Computed values

PbGeS<sub>3</sub> in P2<sub>1</sub>/c, 2D sheet, 1 ML; DFT-LDA; CBM depth below vacuum 4.0 eV